Computed values

When scheelite CaWO₄(001) on an α-B₆O(011̄2) substrate is calculated with r²SCAN+rVV10 with HSE06 band edges, the valence offset (film less substrate) is -3.99 eV and the conduction offset (film less substrate) is -1.21 eV. We ran r²SCAN+rVV10 with HSE06 band edges on sulvanite-type Cu₃VSe₄(110) on a palmierite-type Ba₃V₂O₈(011̄2) substrate and found that its valence offset (film less substrate) is 2.45 eV and its conduction offset (film less substrate) is -1.19 eV. We ran r²SCAN+rVV10 with HSE06 band edges on zircon-type HfSiO₄(101) on a tetragonal Si₃Ge(112) [diamond structure (110)] substrate and found that its valence offset (film less substrate) is -3.07 eV and its conduction offset (film less substrate) is 3.39 eV. We ran r²SCAN+rVV10 with dielectric-dependent hybrid r²SCAN band edges on tetragonal Ga₂AsP(112) [zincblende (110)] on a tetragonal InGaP₂(100) [zincblende (110)] substrate, lattice match 4 (remark: not checked against measurements) and found that its valence offset (film less substrate) is 0.16 eV and its conduction offset (film less substrate) is 0.11 eV. We ran r²SCAN+rVV10 with dielectric-dependent hybrid r²SCAN band edges on cubic CuBr(110) on a tetragonal CdSiAs₂(110) substrate (remark: this method missed its lab check) and found that its valence offset (film less substrate) is -0.62 eV and its conduction offset (film less substrate) is 0.52 eV. When tetragonal Ag₂BaGeS₄(001) on a monoclinic MgWO₄(010) substrate is calculated with r²SCAN+rVV10 with HSE06 band edges, the valence offset (film less substrate) is 2.34 eV and the conduction offset (film less substrate) is -0.85 eV. When rhombohedral CuRhO₂(011̄2) on a cubic C(111) substrate is calculated with r²SCAN+rVV10 with HSE06 band edges, the valence offset (film less substrate) is 0.40 eV and the conduction offset (film less substrate) is -2.62 eV. We ran r²SCAN+rVV10 with HSE06 band edges on rock-salt HoN(100) on a trigonal CaIr₂P₂(101̄0) substrate (remark: 4f levels left out) and found that its valence offset (film less substrate) is -0.71 eV and its conduction offset (film less substrate) is -0.56 eV.